formula & symmetry & case & functional & remark & result \\
\hline
otherwise H-covered Si(001)-2×1 & - & reaction GeH3SiH3(g) → GeH2SiH3* + H* (dissociative adsorption) at neighbouring atoms of two dimers in one row (bare Si and bare Si), 2.36 nm² cell & rev-vdW-DF2//r2SCAN+rVV10 & r2SCAN+rVV10 missed its lab check on barriers & E$_a$ (relative to the adsorbed state) 0.05 eV; E$_{TS}$ relative to separated reactants -0.58 eV; reverse barrier 2.16 eV; energetic span δE, max(E$_j$ − E$_i$) with state j after state i 0.05 eV \\
cation–anion co-doped tetragonal ZrO$_2$ (P42/nmc) with Sc on 6.25% of cation sites and H on 3.12% of anion sites & - & stress-free, Zr$_{30}$Sc$_2$O$_{62}$H$_2$ SQS supercell, one configuration & HSE06 on r2SCAN+rVV10 geometries & not checked against measurements & computed electronic band gap (counting any defect levels) 5.34 eV \\
CH$_3$ adsorbed on the Mo(110) surface precovered with 1.7 × 10^14 C$_6$H$_6$/cm² & - & surface cell area 1.75 nm² & rev-vdW-DF2 & - & d$_{min}$(C–Mo), adsorbate C to surface Mo 2.29 angstrom; longest C-H bond length in the adsorbate 1.13 angstrom \\
gas-phase dissociative ionization e⁻ + YCp2H → YCpH⁺ + Cp + 2 e⁻ & - & - & PBE0-D3(BJ)//ωB97X-D3(BJ) & not checked against measurements & thermodynamic threshold (T = 0 K) 9.88 eV \\
ordered Hf$_{0.5}$Zr$_{0.5}$O$_2$ & Pc & Sc atom occupying a Hf lattice site complexed with a F atom occupying an O lattice site ($\mathrm{Sc_{Hf}}$–$\mathrm{F_{O}}$), polar orthorhombic phase, Hf and Zr in alternate (001) planes, charge +1, spin 1/2, on the O site with 2 Hf and 1 Zr at a mean 2.11 Å, about C1 symmetry, nucleus: Zr with 7 O at 2.09 to 2.24 Å, 2.16 Å from the atom with the most spin & r2SCAN on HSE06 geometries & a lower, rearranged state exists & quadrupole interaction constant eQV_zz/h for zirconium-91 13.1 MHz; N↑ − N↓ in the atom's Voronoi cell -0.014 electrons \\
hexagonal InN & - & Ta atom occupying an In lattice site ($\mathrm{Ta_{In}}$), charge state +2, free-carrier scattering neglected, defect concentration 1 × 10²⁰ cm⁻³, directionally averaged & PBEsol (partly with r2SCAN force constants) + T-matrix and Boltzmann transport & the same calculation in r2SCAN missed its lab check on dopants that give free carriers; the defect's scattering is probably a little low; from a small supercell, whose images affect the defect strongly; the host's gap nearly or wholly closes in this functional & lattice thermal conductivity at room temperature with defect scattering from force-constant changes only 68.2 W m⁻¹ K⁻¹ \\
reaction Co(CH3CH(CH2)CH3)(tmeda)Cl* → Co(CH3C(CH2)CH3)(tmeda)Cl* + H* on Al/Co-terminated CoAl(110) & - & tmeda: tetramethylethylenediamine & optB88-vdW//rev-vdW-DF2 & the same calculation in rev-vdW-DF2 missed its lab check; a bond is so stretched that an adsorbate may be little more than its pieces; the barrier may be far too high, as the path may not begin at the reactant's lowest pose & forward activation barrier from the adsorbed reactant 0.86 eV \\
ferroelectric orthorhombic HfO$_2$ & - & interstitial H atom complexed with a Ta atom occupying a Hf lattice site ($\mathrm{H_{i}}$–$\mathrm{Ta_{Hf}}$), charge -3, spin 1/2, about C1 symmetry, nucleus: O with 3 Hf at 2.04 to 2.61 Å and 1 Ta at 2.11 Å, 2.11 Å from the atom with the most spin & DD-PBE0 on HSE06 geometries & the electron may be partly the host's own; the sign means little, as η is near 1 & ¹⁷O NQCC 1.67 MHz \\
hydroxylated α-cristobalite SiO$_2$(101) (single silanols, 4.9 OH/nm²) & - & C atom (in C3H8O3V; bonded to H, O and 2 C) of the adsorbed product of the step O-VO(OiPr)2* + H2O → O-VO(OH)(OiPr)* + iPrOH (earlier: VO(OiPr)3 binds at O-H and loses OiPr as iPrOH), θ = 0.61 nm⁻² & r2SCAN on r2SCAN+rVV10 geometries & the product may have lower forms & C Bader charge (ground state) 0.46 e; net Bader charge of the core-ionized carbon atom, core-hole charge included -0.58 e; adsorbate's uptake of Bader electrons in response to core ionisation (overstates the charge transfer) 0.12 \\
A-La$_2$O$_3$ & - & Sn atom occupying a La lattice site ($\mathrm{Sn_{La}}$), charge -2, spin 1/2, about C1 symmetry, nucleus: La with 7 O at 2.34 to 3.05 Å, 3.67 Å from the atom with the most spin & DD-PBE0 on HSE06 geometries & this charge is never the stable one; the isotropic part lacks core polarization & isotropic HFCC for lanthanum-139 23.8 MHz; b(¹³⁹La) (A∥ = a$_{iso}$ + 2b) 4.78 MHz \\
first transition state in the aqueous cleavage of the Si-Ge bond of SiH-Ge at a corner of a ten-atom cage cut from silicon and capped with H, as on a (111) face, with Si elsewhere (a cluster model of SiGe) by HF2⁻ & - & 3 further explicit waters, etchant at 1 mol/L, associative path; at this point: Si-F forms & B3LYP-D4/C-PCM & - & interatomic distance r(Si-Ge) for the bond to the departing group 2.493 angstrom; imaginary frequency magnitude 93 cm^-1; forming Si–F bond distance 2.126 angstrom; forming bond–leaving group bond angle 175 degrees \\
gas-phase formation of TiCl$_4$ and BCl$_2$CH$_3$ from Ti(CH$_3$)Cl$_3$ and BCl$_3$ via ligand exchange & - & - & PW6B95-D3(BJ)//ωB97X-D3(BJ) & not checked against measurements & singlet TS enthalpy relative to isolated reactants (T = 298 K) 63.2 kJ mol⁻¹ \\
wurtzite GaN co-doped with Sr (12.5% of cation sites) and Ge (12.5% of cation sites) & - & zero stress, one Ga$_{36}$Sr$_6$Ge$_6$N$_{48}$ SQS supercell, best unconstrained minimum-energy path found for switching 48 f.u. & r2SCAN+rVV10 & - & volume per cation site at the transition state 24.94 Å3; transition-state c/a ratio 1.625; computed electronic band gap (at the transition state) 0.89 eV \\
the reaction SiH2I2* → SiHI2* + H* on Si-terminated CoSi2(111) precovered with 5.4 Co per nm² & - & 1.12 nm² cell & optB88-vdW//rev-vdW-DF2 & the same calculation in rev-vdW-DF2 missed its lab check on clean surfaces' barriers; no saddle was found on the path; it binds differently on the clean surface; the clean surface's value is doubtful & change in peak energy of the proposed reaction pathway from the clean surface, both referenced to the gas phase -2.46 eV \\
initially uncovered monoclinic-phase WO$_3$ (001) facet following adsorption of 1.8 HF per square nanometre & - & 1.08 nm² surface cell & r2SCAN+rVV10 & from a provisional projection & mean H-O ICOHP for added hydrogen bonded to 1 O -9.16 eV; mean BO(H–O) by ICOBI, added H bonded to 1 O 0.74 \\
the transition state of the gas-phase protolysis Ga(CH3)3 + CH3SH → Ga(CH3S)(CH3)2 + CH4 & - & singlet path & ωB97X-D3(BJ) & - & forming H–C bond length 1.52 angstrom; forming-bond H-C Mayer BO 0.31 \\